Simulation summary

Task: estimate the PBEsol result for Ag4 Bi1 Na2 Nb1 Te8 in Amm2, orthorhombic.
Answer: energy of mixing ΔE_mix (reference states: NaAg2NbTe4 and NaAg2BiTe4, both in space group I-42m) 4.792 meV atom⁻¹